With RPBE//rev-vdW-DF2, we obtain for the reaction Al(iPr-amd)(CH3)* → Al(iPr-amd)* + CH3* on Al/Co-terminated CoAl(110) (iPr-amd: N,N'-diisopropylacetamidinate) (remark: no saddle, as the path falls straight to the products; the top lies below the separated reactants or products) a peak energy of the proposed reaction pathway with respect to the adsorbed reactant of -0.12 eV.
With RPBE//rev-vdW-DF2, we obtain for the reaction Ru(dmpd)2* → Ru(CH3C(CH)CHC(CH2)CH3)(dmpd)* + H* on Ru(0001) precovered with 5.0 H per nm² (1.59 nm² cell, dmpd: 2,4-dimethylpentadienyl) (remark: the search may have missed a lower arrangement of the layer; the barrier may be too low, as DFT didn't follow the whole path; no saddle, as the path falls straight to the products; the reactant is unbound in this method, so this means little) a peak energy of the proposed reaction pathway with respect to the adsorbed reactant of 0.84 eV.
With rev-vdW-DF2, we obtain for the reaction Ti(CH3CH(CH3)O)* → Ti* + CH3CH(CH3)O* on Si-terminated C54-TiSi2(111) (remark: this method missed its lab check; no saddle was found on the path) a peak energy of the proposed reaction pathway with respect to the adsorbed reactant of 1.23 eV.
Calculations on the reaction SiH4* → SiH3* + H* on Mo(110) precovered with 1.7 (CH3)3CN per nm² (1.75 nm² cell) with rev-vdW-DF2 (remark: this method missed its lab check on clean surfaces' barriers; an adsorbed state may be short-lived; it may split as it lands; no saddle was found on the path) yield a peak energy of the proposed reaction pathway with respect to the adsorbed reactant of 0.00 eV.
Calculations on the reaction Ir(C2H4)(acac)* → Ir(C2H4)* + acac* on Ir(111) (acac: acetylacetonate) with rev-vdW-DF2 (remark: this method missed its lab check; no saddle, and the path may rise further) yield a peak energy of the proposed reaction pathway with respect to the adsorbed reactant of 0.54 eV.
Calculations on the reaction SiClI2* → SiI2* + Cl* on Si-terminated tetragonal WSi2(112) with r²SCAN+rVV10//rev-vdW-DF2 (remark: the same calculation in rev-vdW-DF2 missed its lab check; no saddle was found on the path) yield a peak energy of the proposed reaction pathway with respect to the adsorbed reactant of 0.20 eV.
Calculations on *Al(CH3)3 → *Al(CH3)2 + *CH3 on the Al-terminated (110) facet of Al3Ti with RPBE//rev-vdW-DF2 (remark: no saddle, as the path falls straight to the products; further bonds break past the saddle; the top lies below the separated reactants or products) yield a peak energy of the proposed reaction pathway with respect to the adsorbed reactant of -0.06 eV and an E_a,app along the proposed path (gas-phase reactant as reference) of -0.11 eV.
With RPBE//rev-vdW-DF2, we obtain for the reaction SiClI* → SiI* + Cl* on Ni/Si-terminated NiSi(111) (remark: the surface itself rearranges; a bond is so stretched that an adsorbate may be little more than its pieces; no saddle, as the path falls straight to the products; further bonds break past the saddle) a peak energy of the proposed reaction pathway with respect to the adsorbed reactant of 0.26 eV.
Calculations on the reaction MoH(Cp)* → MoH* + (Cp)* on Si-terminated tetragonal MoSi2(112) with optB88-vdW//rev-vdW-DF2 (remark: the same calculation in rev-vdW-DF2 missed its lab check; no saddle, and the path may rise further) yield a peak energy of the proposed reaction pathway with respect to the adsorbed reactant of 1.58 eV.
Calculations on decomposition of surface-bound W(cyclo-CCHCHCHCH) to adsorbed W and adsorbed cyclo-CCHCHCHCH on tungsten (110) with r²SCAN+rVV10//rev-vdW-DF2 (remark: the same calculation in rev-vdW-DF2 missed its lab check; no saddle, and the path may rise further) yield a peak energy of the proposed reaction pathway with respect to the adsorbed reactant of 0.44 eV.
Calculations on the reaction CH3N(CH3)CHCH(CH3)O* → CH3N(CH2)CHCH(CH3)O* + H* on Si-terminated NiSi2(111) with optB88-vdW//rev-vdW-DF2 (remark: the same calculation in rev-vdW-DF2 missed its lab check; no saddle was found on the path) yield a peak energy of the proposed reaction pathway with respect to the adsorbed reactant of 0.83 eV.
With r²SCAN+rVV10//rev-vdW-DF2, we obtain for the reaction Al(EtCp)I* → Al(EtCp)* + I* on Al/Ir-terminated IrAl(110) (remark: the same calculation in rev-vdW-DF2 missed its lab check; the barrier may be far too high, as the path may not begin at the reactant's lowest pose; no saddle, as the path falls straight to the products) a peak energy of the proposed reaction pathway with respect to the adsorbed reactant of 0.67 eV.